First-principles data

At the r²SCAN+rVV10 level, Ga/F co-substituted polar orthorhombic ZrO2, Ga at 3.12% of the cation sublattice and F at 1.56% of the anion sublattice (stress-free, one quasi-random Zr31GaO63F cell) shows an effective CN of F of 2.7 and a mean bond length of fluorine atoms of 2.181 angstrom.
At the LAK on r²SCAN geometries level, an O atom (bonded to 1 In and 2 Ga; 3.60 Å from the defect) at an O vacancy (charge +2; the missing O was bonded to 2 Ga and 2 Zn; nearest metals Ga at 2.1 Å, Zn at 2.2 Å, Zn at 2.3 Å, Ga at 2.3 Å and In at 3.4 Å) in amorphous InGaZnO4 (cooled at 3 K/ps) (remark: such values missed their lab check; a learned potential made the glass) shows a ¹⁷O QCC (C_Q) of 4.82 MHz.
According to ωB97M-V/SMD//B3LYP-D4, Ge–H bond rupture by H2O attack on the Ge model cluster GeH(GeH3)2–H in liquid water (4 further explicit waters, in pure water, direct path with no adduct) (remark: this method missed its lab check) has a reactant-complex free energy at 25 °C, referenced to the free reactants of 22.1 kJ/mol, a free energy change at 25 °C from the separate reactants to the transition state for Ge-O bond making, Ge-H bond breaking and 5 H transfers of 189.9 kJ/mol and a relative free energy of the product complex (PC) at 25 °C, with the sum of the isolated reactants set to zero of 24.3 kJ/mol.
At the transition-state theory on optB88-vdW//r²SCAN+rVV10 level, the reaction Mo(cht)(CO)2* + H2 → MoH(cht)(CO)2* + H* (with that H on an atom that held the fragment) on amorphous Si3N4 with 4.3 NH2 and 4.3 NH sites per square nanometer on which Mo(cht)(CO)3 has released CO to leave adsorbed Mo(cht)(CO)2 (1.16 nm² cell, gas at 10 Pa) (remark: not checked against measurements; a lower path may exist; its edge-sharing tetrahedra may be unusually reactive; one patch of a glass that a learned potential made; the adsorbed and transition states count from slightly different forms of the surface; the reference surface relaxed to a lower form; the slab has a lower form; with estimated vibrations) shows a log10 of the rate constant from the adsorbed state in s⁻¹ at 250 °C of 1.0.